{"formula": "iron (001)", "sg": "Fm-3m, cubic", "case": "slab thickness = 6.8 Å", "xc": "LDA", "remark": "doubtful", "net magnetic moment μ [μB/atom]": 2.44}
{"formula": "yttrium bismuth selenide Y₅Bi₄Se", "sg": "I4/m, tetragonal", "case": "(100) slab, slab thickness = 4.8 Å", "xc": "r2SCAN+D3(BJ)-ATM+SOC", "average DOS within approximately ±0.2 eV of the Fermi level [states/eV per atom]": 0.552}
{"formula": "Sn3GeS4Se4", "case": "As substituting for S (site 3 of 4) in a sheet, 1 in 12", "xc": "r2SCAN", "lattice parameter a [Å]": 3.677, "lattice parameter b [Å]": 12.85, "thickness d from the bottommost to the topmost atom [Å]": 3.351, "doped-site bond distance d_avg, averaged over the 3 nearest neighbours [Å]": 2.687, "change in the in-plane area per atom [%]": -0.083}
{"formula": "titanium copper germanide Ti₃Cu₄Ge₂", "sg": "P-62m, hexagonal", "case": "(10-10) slab, slab thickness = 15.9 Å", "xc": "HSE06", "average DOS within approximately ±0.2 eV of the Fermi level [states/eV per atom]": 0.357}
{"formula": "copper bismuth oxide Cu₇BiO₁₂", "sg": "Im-3, cubic", "case": "neutral point defect Cᵢ, 40-site supercell", "xc": "r2SCAN", "average DOS within approximately ±0.4 eV of the Fermi level [states/eV per atom]": 0.360}
{"formula": "ordered W₀.₅Mo₀.₅STe", "sg": "P2/m, monoclinic", "case": "2D form, 1-layer-thick film", "xc": "HSE06+D3", "calculated minimum vertical band gap [eV]": 2.014}
{"formula": "iridium cobalt germanide IrCoGe₄", "sg": "P4/mmm, tetragonal", "xc": "PBEsol", "average DOS within approximately ±0.4 eV of the Fermi level [states/eV per atom]": 0.438}
{"formula": "alpha-quartz SiO2", "sg": "P3221", "case": "(0001) surface, 7.3 Å film", "experiment": "SiO2 (quartz, P3121): mean surface energy = 0.78 J/m² (powder)", "xc": "PBEsol+D3(BJ)", "remark": "doubtful: it includes the strain energy of another functional's geometry", "surface energy per unit area [J/m2]": 2.51}
{"formula": "Sc-Au compound ScAu₄", "sg": "I4/m, tetragonal", "case": "(001) slab, slab thickness = 6.0 Å", "xc": "r2SCAN", "work function [eV]": 4.26}
{"formula": "Nb-Fe compound NbFe₂", "sg": "Fd-3m, cubic", "xc": "PBEsol", "average DOS within approximately ±0.4 eV of the Fermi level [states/eV per atom]": 1.337, "spin polarization near the Fermi level [%]": -4.09, "largest local magnetic moment (spin contribution) [Bohr magnetons]": 0.997}
{"formula": "ordered MnP₀.₂₅As₀.₇₅", "sg": "Pm, monoclinic", "case": "point defect Fe_Mn (site 2 of 4), 1 in every 16 substituted", "xc": "PBEsol", "average DOS within approximately ±0.4 eV of the Fermi level [states/eV per atom]": 0.649, "spin polarization near the Fermi level [%]": -43.59, "total spin magnetic moment of the cell [Bohr magnetons]": 23.39, "largest local magnetic moment (spin contribution) [Bohr magnetons]": 1.661}
{"formula": "Ca2Pd3Al4Ge", "sg": "P-4m2", "case": "Y substituting for Ca, 1 in 8", "xc": "HSE06", "average DOS within approximately ±0.4 eV of the Fermi level [states/eV per atom]": 0.380}